First-principles data

monoclinic Ga5InN6 (P2/m), keeping the Sc5InN6 lattice by PBEsol -> nearest-neighbor distance averaged over all atoms 2.079 angstrom, mean bond length between the Ga site and its 6 nearest neighbours 2.247 angstrom